First-principles data

rev-vdW-DF2 gives an ordered monolayer of the alkyne C20H38 (R-C≡CH → RCC* + ½ H2, R = octadecyl) on clean Cu(100) (coverage 3.94 molecules nm⁻², 1 per surface cell) (remark: this kind of calculation missed its lab check; such changes were mostly too negative) a work function shift ΔΦ on coating of -1.54 eV. RPBE//rev-vdW-DF2 gives the dissociation of adsorbed Ti(C6H6)2 into adsorbed Ti(C6H6) and C6H6 on the Si-terminated C54 TiSi2(111) surface (remark: the saddle is mainly another motion than the bond's breaking) a saddle-point energy with respect to the gaseous reactant of 0.86 eV. r2SCAN-D4//ωB97X-D3(BJ) gives the gas-phase ion-pair formation e⁻ + Rh(iPr-amd)(CO)2 → Rh(CO)2⁻ + iPr-amd⁺ (rearranged) + e⁻ (iPr-amd: N,N'-diisopropylacetamidinato) (remark: not checked against measurements) a thermodynamic threshold (T = 0 K) of 7.43 eV. RPBE predicts that the Σ35 (513)[11-2] symmetric tilt grain boundary in rock-salt TiC (remark: not checked against measurements) has a grain boundary formation energy of 2.041 J/m2. r2SCAN with HSE06 band edges + a polaron self-interaction correction gives strontium at the aluminum position (Sr_Al) in wurtzite aluminum nitride (P6_3mc) (best-case growth conditions for incorporation, μ_Sr = -0.75 eV and μ_Al = -2.23 eV with the elemental standard states as zero) (remark: not converged with the cell's size; not checked against measurements) a formation energy at the VBM for charge state 0 of 4.46 eV. r2SCAN-D4//PBE0-D3(BJ) predicts that the gas-phase reaction Ta(NEtMe)5 + HF → TaF(NEtMe)4 + HNEtMe (remark: not checked against measurements; the reactants first form a complex; the barrier from the reactants' complex may be much higher) has an enthalpy of activation at 298 K (one step, relative to separated reactants) of -32.5 kJ mol⁻¹. r2SCAN-D4//ωB97X-D3(BJ) gives the gas-phase dissociative electron attachment e⁻ + ReBr2 → ReBr⁻ + Br (remark: not checked against measurements) a thermodynamic threshold (T = 0 K) of 2.55 eV. PBEsol ΔSCF on r2SCAN+rVV10 geometries gives a Si atom (in H4NSi2; bonded to H and N, and to 2 N of the surface) of reacted trisilylamine (split into SiH2 (on N and Ta), 3 × H (on Ta) and H4NSi2 (on N and Ta)) on bare cubic TaN(100), distorted (coverage 0.65 per nm²) (remark: not checked against measurements; the thin slab distorts; the surface is metastable, as it has a lower form; the slab is probably too thin, so it may be 0.4 eV off; other products may be lower) a Si 2p3/2 binding energy plus the adsorbate-free surface's work function, minus the 2p3/2 binding energy of Si bonded to 3 H and N in gaseous SiH3(NSi2H6) of -2.38 eV.